DFT results

compound, symmetry, case, functional, remark, result
Lu4FeMg3, "P4/mmm, tetragonal", -, r²SCAN, -, electronic DOS in a window of about ±0.2 eV centered on the Fermi energy 0.504 states/eV per atom; Voigt–Reuss–Hill shear modulus 35.37 GPa; polycrystalline Young's modulus (Hill) 87.54 GPa; elastic tensor component C11 119.9 GPa; elastic tensor component C12 16.73 GPa; elastic tensor component C13 39.84 GPa
Ni2Si, Fm-3m, -, GW (G₀W₀@PBEsol), -, electronic DOS in a window of about ±0.2 eV centered on the Fermi energy 0.704 states/eV per atom; average band velocity magnitude at EF 3.932 10⁵ m/s
Hf2TiCrN4, Pmm2, "+1.6% biaxial strain in the (100) plane, other dimensions held", LDA, -, electronic DOS in a window of about ±0.2 eV centered on the Fermi energy 0.403 states/eV per atom; spin polarization near the Fermi level -0.49 %; highest spin moment of any atom 1.876 μ_B
VSCl, "C2/m, monoclinic", -2.4% [010] uniaxial strain, r²SCAN, "doubtful: the average over energy may be far from the value at the Fermi level itself, and can even change the other way", electronic DOS in a window of about ±0.2 eV centered on the Fermi energy 0.643 states/eV per atom
MnCo4Ga3, "Pmmm, orthorhombic", -, r²SCAN, doubtful, electronic DOS in a window of about ±0.2 eV centered on the Fermi energy 0.364 states/eV per atom; spin polarization near the Fermi level 46.98 %; highest spin moment of any atom 3.331 μ_B
UCo2Ni2Sn, "Imm2, orthorhombic", (100) plane strained biaxially by +1.2%, r²SCAN, "doubtful: the average over energy may be far from the value at the Fermi level itself, and can even change the other way", electronic DOS in a window of about ±0.2 eV centered on the Fermi energy 1.100 states/eV per atom
VTiNbS6, Cm, -1.5% uniaxial strain along [010], LDA, -, electronic DOS in a window of about ±0.2 eV centered on the Fermi energy 0.901 states/eV per atom; highest spin moment of any atom 0.000 μ_B
VRh6In, P4/mmm, -, r2SCAN+rVV10, -, electronic DOS in a window of about ±0.2 eV centered on the Fermi energy 0.904 states/eV per atom
Co2AuSn, "P4/mmm, tetragonal", -, LDA (VWN), -, electronic DOS in a window of about ±0.2 eV centered on the Fermi energy 0.914 states/eV per atom; average band velocity magnitude at EF 1.887 10⁵ m/s; spin polarization near the Fermi level -65.63 %; highest spin moment of any atom 0.616 μ_B
Hf2VIn, "P4/mmm, tetragonal", "(001)-plane biaxial strain: +1%, cell clamped out of plane", PBEsol, -, electronic DOS in a window of about ±0.2 eV centered on the Fermi energy 1.093 states/eV per atom; average band velocity magnitude at EF 2.724 10⁵ m/s; strain energy 2.969 meV/atom; mean in-plane stress σ∥ (positive = tensile) 2.628 GPa
Hf3IrAu2Al3, "P-62m, hexagonal", -, PBEsol, -, electronic DOS in a window of about ±0.2 eV centered on the Fermi energy 0.496 states/eV per atom
Co2AuCu2In, "P3m1, trigonal", -, PBEsol, -, electronic DOS in a window of about ±0.2 eV centered on the Fermi energy 1.036 states/eV per atom; spin polarization near the Fermi level -62.55 %; highest spin moment of any atom 1.173 μ_B
CuTi2Sb3, "P-4m2, tetragonal", +1.8% [100]/[001] shear strain, LDA, -, electronic DOS in a window of about ±0.2 eV centered on the Fermi energy 0.749 states/eV per atom; strain energy 1.013 meV/atom; tangential stress 0.964 GPa
Cu2Au3Ge, Cmmm, on the lattice of Cu2Au3Sn, PBEsol, -, electronic DOS in a window of about ±0.2 eV centered on the Fermi energy 0.324 states/eV per atom
Cu3Au-type Ni3Sn, -, (001) plane strained biaxially by +1%, PBEsol+SOC, "doubtful: the average over energy may be far from the value at the Fermi level itself, and can even change the other way", electronic DOS in a window of about ±0.2 eV centered on the Fermi energy 0.700 states/eV per atom
Na2LiNiH6, "Fm-3m, cubic", at 6 GPa, LDA, -, electronic DOS in a window of about ±0.2 eV centered on the Fermi energy 0.254 states/eV per atom
Cd2AlO4, I4/mmm, -, r²SCAN, -, electronic DOS in a window of about ±0.2 eV centered on the Fermi energy 0.903 states/eV per atom
Pd2Pt2Al, "I4/mmm, tetragonal", in the Pd2Au2Al lattice, SCAN, -, electronic DOS in a window of about ±0.2 eV centered on the Fermi energy 1.053 states/eV per atom
ZrTa2Fe3, "P4/mmm, tetragonal", "(001)-plane biaxial strain: +2.4%, cell clamped out of plane", AM05, -, electronic DOS in a window of about ±0.2 eV centered on the Fermi energy 0.804 states/eV per atom; spin polarization near the Fermi level 61.23 %; highest spin moment of any atom 0.903 μ_B; strain energy 22.82 meV/atom; mean in-plane stress σ∥ (positive = tensile) 10.33 GPa
NbCr3C4, Pm-3m, -, LDA, -, electronic DOS in a window of about ±0.2 eV centered on the Fermi energy 0.953 states/eV per atom; spin polarization near the Fermi level 22.41 %; highest spin moment of any atom 0.282 μ_B
UNi2Si2, P4/nmm, -, r²SCAN, not the ground state, electronic DOS in a window of about ±0.2 eV centered on the Fermi energy 0.849 states/eV per atom; spin polarization near the Fermi level 36.52 %; highest spin moment of any atom 1.981 μ_B
Re2SSeTe2, R3m, -, HSE06, -, electronic DOS in a window of about ±0.2 eV centered on the Fermi energy 0.392 states/eV per atom; spin polarization near the Fermi level 89.98 %; highest spin moment of any atom 0.903 μ_B
Mg6Ir2Ag, "P-3m1, trigonal", -, LDA, -, electronic DOS in a window of about ±0.2 eV centered on the Fermi energy 0.427 states/eV per atom
TaOsAgO6, "P312, trigonal", (0001) plane strained biaxially by +1%, PBEsol, -, electronic DOS in a window of about ±0.2 eV centered on the Fermi energy 0.458 states/eV per atom; spin polarization near the Fermi level 28.78 %; highest spin moment of any atom 1.214 μ_B; strain energy 1.731 meV/atom; mean in-plane stress σ∥ (positive = tensile) 2.453 GPa
RuPtCoAl3, "P4mm, tetragonal", -, WC, -, electronic DOS in a window of about ±0.2 eV centered on the Fermi energy 0.334 states/eV per atom; spin polarization near the Fermi level 6.77 %; highest spin moment of any atom 0.337 μ_B
Mn3Fe2Pt, P3m1, -, r²SCAN, not the ground state, electronic DOS in a window of about ±0.2 eV centered on the Fermi energy 0.857 states/eV per atom; spin polarization near the Fermi level -60.87 %; highest spin moment of any atom 3.874 μ_B
Ir5Pd, "P4/mmm, tetragonal", -, HSE06, -, electronic DOS in a window of about ±0.2 eV centered on the Fermi energy 0.776 states/eV per atom; Voigt–Reuss–Hill shear modulus 196.0 GPa; polycrystalline Young's modulus (Hill) 494.8 GPa; elastic tensor component C11 643.4 GPa; elastic tensor component C12 185.6 GPa; elastic tensor component C13 239.1 GPa
Mg4PdZn2, R-3m, -, HSE06, -, electronic DOS in a window of about ±0.2 eV centered on the Fermi energy 0.269 states/eV per atom; Voigt–Reuss–Hill shear modulus 18.49 GPa; polycrystalline Young's modulus (Hill) 49.54 GPa; elastic tensor component C11 97.10 GPa; elastic tensor component C12 47.34 GPa; elastic tensor component C13 21.13 GPa
CrNi2Rh, "P4/mmm, tetragonal", -, PBEsol, -, electronic DOS in a window of about ±0.2 eV centered on the Fermi energy 1.229 states/eV per atom; average band velocity magnitude at EF 2.411 10⁵ m/s; spin polarization near the Fermi level 53.14 %; highest spin moment of any atom 1.811 μ_B
CuSe, I4/m, on the lattice of AuSe, N12, -, electronic DOS in a window of about ±0.2 eV centered on the Fermi energy 0.421 states/eV per atom
Ti2VRuN4, "P-6m2, hexagonal", in the Ti2ZrRuN4 lattice, PBEsol, -, electronic DOS in a window of about ±0.2 eV centered on the Fermi energy 0.474 states/eV per atom
AgIn4, R-3m, -, TASK, -, electronic DOS in a window of about ±0.2 eV centered on the Fermi energy 0.404 states/eV per atom